bare tetragonal SrTiO3(001), SrO-ended, ordered monolayer of the alcohol C10H5F17O (R-OH → RO* + H*, R = 1H,1H,2H,2H-perfluorodecyl, H* on a surface anion), molecules packed at 1.65 per nm², 1 to a cell | BEEF-vdW on rev-vdW-DF2 geometries (remark: this kind of calculation missed its lab check; such changes were mostly too negative) | vacuum level shift ΔE_vac on coating, excluding band bending: 0.42 eV
adsorbate-free Al(111) surface, ordered monolayer of the carboxylic acid C8H8O2 (R-COOH → RCOO* + ½ H2, R = benzyl), molecules packed at 4.15 per nm², 2 to a cell | rev-vdW-DF2 (remark: this kind of calculation missed its lab check; such changes were mostly too negative; a thicker slab binds a little more weakly) | work function shift relative to the uncoated surface: -1.24 eV
pristine (101̄0) surface of wurtzite ZnO, ordered monolayer of the carboxylic acid C7H6O2 (R-COOH → RCOO* + H*, R = phenyl, H* on a surface anion), molecules packed at 2.39 per nm², 2 to a cell | optB88-vdW on rev-vdW-DF2 geometries (remark: this kind of calculation missed its lab check; such changes were mostly too negative) | vacuum level shift ΔE_vac on coating, excluding band bending: -0.81 eV
adsorbate-free Ru(0001) surface, ordered monolayer of the carboxylic acid C19H38O2 (R-COOH → RCOO* + ½ H2, R = octadecyl), molecules packed at 5.29 per nm², 1 to a cell | rev-vdW-DF2 (remark: this kind of calculation missed its lab check; such changes were mostly too negative) | work function shift relative to the uncoated surface: -1.82 eV
β-Si3N4(0001) with 6.0 OH and 6.0 NH per nm², ordered monolayer of the aminosilane C10H12F5NSi (O-H* + R-SiMe2(NMe2) → O-SiMe2R* + HNMe2, R = pentafluorophenyl), 2 molecules per nm², 1 per cell | optB88-vdW on rev-vdW-DF2 geometries (remark: this kind of calculation missed its lab check; such changes were mostly too negative) | vacuum level shift ΔE_vac on coating, excluding band bending: -0.53 eV
adsorbate-free GaN(101̄0), ordered monolayer of the thiol C4H10S (R-SH → RS* + H*, R = butyl, H* on a surface anion), molecules packed at 4.06 per nm², 2 to a cell | r²SCAN+rVV10 on rev-vdW-DF2 geometries (remark: this kind of calculation missed its lab check; such changes were mostly too negative) | vacuum level shift ΔE_vac on coating, excluding band bending: -0.82 eV
adsorbate-free Rh(111) surface, ordered monolayer of the carboxylic acid C12H24O3 (R-COOH → RCOO* + ½ H2, R = 11-hydroxyundecyl), molecules packed at 5.36 per nm², 1 to a cell | BEEF-vdW on rev-vdW-DF2 geometries (remark: this kind of calculation missed its lab check; such changes were mostly too negative) | work function shift relative to the uncoated surface: -1.84 eV
adsorbate-free Ta(110) surface, ordered monolayer of the carboxylic acid C13H23F3O2 (R-COOH → RCOO* + ½ H2, R = 12,12,12-trifluorododecyl), molecules packed at 3.72 per nm², 2 to a cell | rev-vdW-DF2 (remark: this kind of calculation missed its lab check; such changes were mostly too negative; a carboxylate has bent over, and binds through its carbon too) | work function shift relative to the uncoated surface: -0.28 eV
adsorbate-free Pt(111) surface, ordered monolayer of the phosphonic acid C4H11O3P (R-PO(OH)2 → RPO3* + H2, R = butyl), molecules packed at 5 per nm², 1 to a cell | BEEF-vdW on rev-vdW-DF2 geometries (remark: this kind of calculation missed its lab check; such changes were mostly too negative) | work function shift relative to the uncoated surface: -1.56 eV
adsorbate-free Ir(111) surface, ordered monolayer of the thiol C6H5F9S (R-SH → RS* + ½ H2, R = 1H,1H,2H,2H-perfluorohexyl), molecules packed at 2.62 per nm², 1 to a cell | rev-vdW-DF2 (remark: this kind of calculation missed its lab check; such changes were mostly too negative) | work function shift relative to the uncoated surface: -0.54 eV
pristine (0001) surface of hexagonal La₂O₃, ordered monolayer of the thiol C8H18S (R-SH → RS* + H*, R = octyl, H* on a surface anion), molecules packed at 4.99 per nm², 2 to a cell | BEEF-vdW on rev-vdW-DF2 geometries (remark: this kind of calculation missed its lab check; such changes were mostly too negative; includes a rearrangement of the surface) | vacuum level shift ΔE_vac on coating, excluding band bending: -0.13 eV
adsorbate-free RuAl(110), ordered monolayer of the phosphonic acid C18H39O3P (R-PO(OH)2 → RPO3H* + ½ H2, R = octadecyl), molecules packed at 3.99 per nm², 1 to a cell | BEEF-vdW on rev-vdW-DF2 geometries (remark: this kind of calculation missed its lab check; r2SCAN+rVV10's magnetism here may be an artefact; such changes were mostly too negative) | work function shift relative to the uncoated surface: -1.12 eV
bare β-Ga2O3(010), ordered monolayer of the amine C8H19N (R-NH2 → RNH2*, R = octyl), 2.91 molecules per nm², 2 per cell | r²SCAN+rVV10 on rev-vdW-DF2 geometries (remark: this kind of calculation missed its lab check; such changes were mostly too negative; includes a rearrangement of the surface) | vacuum level shift ΔE_vac on coating, excluding band bending: -1.64 eV
adsorbate-free TiC(100), ordered monolayer of the phosphonic acid C4H11O3P (R-PO(OH)2 → RPO3H* + ½ H2, R = butyl), molecules packed at 3.57 per nm², 1 to a cell | rev-vdW-DF2 (remark: this kind of calculation missed its lab check; such changes were mostly too negative) | work function shift relative to the uncoated surface: -0.18 eV
adsorbate-free ZrN(100), ordered monolayer of the phosphonic acid C12H27O3P (R-PO(OH)2 → RPO3H* + ½ H2, R = dodecyl), molecules packed at 4.77 per nm², 1 to a cell | BEEF-vdW on rev-vdW-DF2 geometries (remark: this kind of calculation missed its lab check; such changes were mostly too negative) | work function shift relative to the uncoated surface: 0.26 eV
bare rutile TiO2(110), ordered monolayer of the phosphonic acid C18H39O3P (R-PO(OH)2 → RPO3H* + H*, R = octadecyl, H* on a surface anion), 3.49 molecules per nm², 2 per cell | optB88-vdW on rev-vdW-DF2 geometries (remark: this kind of calculation missed its lab check; sensitive to the slab's thickness; such changes were mostly too negative; protons moved, so the layer isn't quite the equation's product) | vacuum level shift ΔE_vac on coating, excluding band bending: -1.40 eV
adsorbate-free Ni(111) surface, ordered monolayer of the phosphonic acid C11H23O3P (R-PO(OH)2 → RPO3H* + ½ H2, R = undec-10-enyl), molecules packed at 3.85 per nm², 1 to a cell | BEEF-vdW on rev-vdW-DF2 geometries (remark: this kind of calculation missed its lab check; such changes were mostly too negative) | work function shift relative to the uncoated surface: -0.71 eV
adsorbate-free NiAl(110), ordered monolayer of the sulfonic acid C8H18O3S (R-SO3H → RSO3* + ½ H2, R = octyl), molecules packed at 3.46 per nm², 2 to a cell | optB88-vdW on rev-vdW-DF2 geometries (remark: this kind of calculation missed its lab check; such changes were mostly too negative; noisy by about 0.05 eV) | work function shift relative to the uncoated surface: -0.74 eV
bare monoclinic WO3(001), ordered monolayer of the carboxylic acid C7H5F9O2 (R-COOH → RCOO* + H*, R = 1H,1H,2H,2H-perfluorohexyl, H* on a surface anion), 3.69 molecules per nm², 2 per cell | optB88-vdW on rev-vdW-DF2 geometries (remark: this kind of calculation missed its lab check; such changes were mostly too negative; protons moved, so the layer isn't quite the equation's product) | vacuum level shift ΔE_vac on coating, excluding band bending: -0.65 eV
bare Cu(100), ordered monolayer of the thiol C11H22S (R-SH → RS* + ½ H2, R = undec-10-enyl), 5.26 molecules per nm², 2 per cell | optB88-vdW on rev-vdW-DF2 geometries (remark: this kind of calculation missed its lab check; without the metal adatoms that real thiolates bind; such changes were mostly too negative; noisy by about 0.05 eV) | work function shift relative to the uncoated surface: -1.44 eV
bare Au(111), ordered monolayer of the thiol C6H5F9S (R-SH → RS* + ½ H2, R = 1H,1H,2H,2H-perfluorohexyl), 2.75 molecules per nm², 1 per cell | r²SCAN+rVV10 on rev-vdW-DF2 geometries (remark: this kind of calculation missed its lab check; without the metal adatoms that real thiolates bind; such changes were mostly too negative; without the herringbone reconstruction) | work function shift relative to the uncoated surface: -0.23 eV
clean rutile SnO₂(110), ordered monolayer of the phosphonic acid C7H9O3P (R-PO(OH)2 → RPO3H* + H*, R = benzyl, H* on a surface anion), molecules packed at 4.66 per nm², 2 to a cell | r²SCAN+rVV10 on rev-vdW-DF2 geometries (remark: this kind of calculation missed its lab check; sensitive to the slab's thickness; such changes were mostly too negative; not every molecule is bonded to the surface; a proton has passed between the heads, so the equation gives their average form; may be far off, as the layer closes the slab's gap) | vacuum level shift ΔE_vac on coating, excluding band bending: -0.91 eV
adsorbate-free Ag(111) surface, ordered monolayer of the thiol C7H8S (R-SH → RS* + ½ H2, R = benzyl), molecules packed at 3.97 per nm², 2 to a cell | BEEF-vdW on rev-vdW-DF2 geometries (remark: this kind of calculation missed its lab check; without the metal adatoms that real thiolates bind; such changes were mostly too negative) | work function shift relative to the uncoated surface: -0.40 eV
adsorbate-free W(110) surface, ordered monolayer of the carboxylic acid C12H25NO2 (R-COOH → RCOO* + ½ H2, R = 11-aminoundecyl), molecules packed at 4.72 per nm², 1 to a cell | optB88-vdW on rev-vdW-DF2 geometries (remark: this kind of calculation missed its lab check; such changes were mostly too negative; noisy by about 0.05 eV; a carboxylate has bent over, and binds through its carbon too) | work function shift relative to the uncoated surface: -1.87 eV
clean rutile GeO₂(110), ordered monolayer of the carboxylic acid C9H18O2 (R-COOH → RCOO* + H*, R = octyl, H* on a surface anion), molecules packed at 4.2 per nm², 3 to a cell | optB88-vdW on rev-vdW-DF2 geometries (remark: this kind of calculation missed its lab check; sensitive to the slab's thickness; such changes were mostly too negative; protons moved, so the layer isn't quite the equation's product) | vacuum level shift ΔE_vac on coating, excluding band bending: -2.48 eV
adsorbate-free TiN(100), ordered monolayer of the carboxylic acid C12H22O2 (R-COOH → RCOO* + ½ H2, R = undec-10-enyl), molecules packed at 3.2 per nm², 2 to a cell | r²SCAN+rVV10 on rev-vdW-DF2 geometries (remark: this kind of calculation missed its lab check; such changes were mostly too negative) | work function shift relative to the uncoated surface: 0.39 eV
adsorbate-free Re(0001) surface, ordered monolayer of the thiol C8H18S (R-SH → RS* + ½ H2, R = octyl), molecules packed at 4.36 per nm², 2 to a cell | BEEF-vdW on rev-vdW-DF2 geometries (remark: this kind of calculation missed its lab check; such changes were mostly too negative) | work function shift relative to the uncoated surface: -1.77 eV
adsorbate-free MgO(100), ordered monolayer of the amine C4H11N (R-NH2 → RNH2*, R = butyl), molecules packed at 4.55 per nm², 2 to a cell | r²SCAN+rVV10 on rev-vdW-DF2 geometries (remark: this kind of calculation missed its lab check; such changes were mostly too negative) | vacuum level shift ΔE_vac on coating, excluding band bending: -1.54 eV
hydroxylated monoclinic HfO2(001), with 7.6 bridging OH per nm², ordered monolayer of the silanetriol C12H28O3Si (O-H* + R-Si(OH)3 → O-Si(OH)2R* + H2O, R = dodecyl), 3.79 molecules per nm², 1 per cell | optB88-vdW on rev-vdW-DF2 geometries (remark: this kind of calculation missed its lab check; such changes were mostly too negative; the silanes aren't cross-linked) | vacuum level shift ΔE_vac on coating, excluding band bending: -0.53 eV
bare Nb(110), ordered monolayer of the thiol C18H38S (R-SH → RS* + ½ H2, R = octadecyl), 3.72 molecules per nm², 2 per cell | r²SCAN+rVV10 on rev-vdW-DF2 geometries (remark: this kind of calculation missed its lab check; such changes were mostly too negative) | work function shift relative to the uncoated surface: -2.03 eV
bare θ-TaN(0001), ending in Ta, ordered monolayer of the amine C6H7N (R-NH2 → RNH2*, R = phenyl), 4.48 molecules per nm², 2 per cell | BEEF-vdW on rev-vdW-DF2 geometries (remark: this kind of calculation missed its lab check; such changes were mostly too negative; a ring has leant over, and binds through its carbons) | work function shift relative to the uncoated surface: -2.21 eV
4H-SiC(0001) with one OH on every top-layer Si atom, ordered monolayer of the silanetriol C11H27NO3Si (O-H* + R-Si(OH)3 → O-Si(OH)2R* + H2O, R = 11-aminoundecyl), molecules packed at 4.07 per nm², 1 to a cell | BEEF-vdW on rev-vdW-DF2 geometries (remark: this kind of calculation missed its lab check; on the hexagonally stacked one of this polytype's two terraces; such changes were mostly too negative; the silanes aren't cross-linked; the uncoated slab has two close forms, which differ in work function) | vacuum level shift ΔE_vac on coating, excluding band bending: -0.23 eV